Simulation summary

MnCaI4 (space group No. 12)
functional: r2SCAN+U+rVV10 shifted to the HSE06 gap
refractive index at 589 nm (perpendicular to the bc plane): 2.10
refractive index at 589 nm (along c): 2.14
refractive index at 589 nm (along b): 2.14

VZrSr2O6 (space group No. 2)
functional: r2SCAN+U shifted to the HSE06 gap
refractive index at 589 nm (at 25° from b): 2.16
refractive index at 589 nm (at 9° from a): 2.20
refractive index at 589 nm (nearly perpendicular to the ab plane): 2.23

SnZnP14 (space group No. 62)
functional: r2SCAN shifted to the HSE06 gap
refractive index at 589 nm (along a): 3.42
refractive index at 589 nm (along b): 3.92
refractive index at 589 nm (along c): 3.73

RuCa4N4 (space group No. 2)
functional: r2SCAN shifted to the HSE06 gap
refractive index at 589 nm (at 58° from a): 2.32
refractive index at 589 nm (at 11° from b): 2.92
refractive index at 589 nm (at 29° from c): 2.99

VOF2 (space group No. 1)
functional: r2SCAN+U shifted to the HSE06 gap
refractive index at 589 nm (at 44° from b): 1.68
refractive index at 589 nm (at 37° from a): 1.85
refractive index at 589 nm (at 46° from b): 2.19

TaIrCuO6 (space group No. 102)
functional: r2SCAN shifted to the HSE06 gap
refractive index at 589 nm (across c): 2.80
refractive index at 589 nm (along c): 2.89

GeSe (space group R-3m)
functional: r2SCAN+rVV10 shifted to the HSE06 gap
refractive index at 589 nm (across c): 4.17
refractive index at 589 nm (along c): 4.43
measured: GeSe (Pnma): refractive index 4.25 (at 589 nm)

KIO2F2 (space group No. 29)
functional: r2SCAN shifted to the HSE06 gap
refractive index at 589 nm (along a): 1.73
refractive index at 589 nm (along b): 1.69
refractive index at 589 nm (along c): 1.72
measured: refractive index 1.597 (at 1064 nm, greatest principal value)

Na3AsO3S (space group No. 161)
functional: r2SCAN shifted to the HSE06 gap
refractive index at 589 nm (across c): 1.72
refractive index at 589 nm (along c): 1.84

CdMg3Cl8 (space group No. 166)
functional: r2SCAN+rVV10 shifted to the HSE06 gap
refractive index at 589 nm (across c): 1.77
refractive index at 589 nm (along c): 1.74

Au2CsAs (space group No. 63)
functional: r2SCAN+rVV10 shifted to the HSE06 gap
refractive index at 589 nm (along a): 4.21
refractive index at 589 nm (along b): 2.67
refractive index at 589 nm (along c): 2.87

SnMgAg2Te4 (space group No. 82)
functional: r2SCAN+rVV10 shifted to the HSE06 gap
refractive index at 589 nm (across c): 2.97
refractive index at 589 nm (along c): 2.85

Hf2LaF11 (space group No. 72)
functional: r2SCAN shifted to the HSE06 gap
refractive index at 589 nm (along a): 1.49
refractive index at 589 nm (along b): 1.50
refractive index at 589 nm (along c): 1.49

TiLiRbS3 (space group No. 15)
functional: r2SCAN shifted to the HSE06 gap
refractive index at 589 nm (along b): 2.55
refractive index at 589 nm (at 8° from a): 2.57
refractive index at 589 nm (nearly perpendicular to the ab plane): 3.24

MnHfF6 (space group C2/m)
functional: r2SCAN+U+rVV10 shifted to the HSE06 gap
refractive index at 589 nm (along b): 1.49
refractive index at 589 nm (at 39° from a): 1.53
refractive index at 589 nm (at 51° from c): 1.56

Na3VOS3 (space group Pnma)
functional: r2SCAN shifted to the HSE06 gap
refractive index at 589 nm (along a): 2.04
refractive index at 589 nm (along b): 2.46
refractive index at 589 nm (along c): 2.40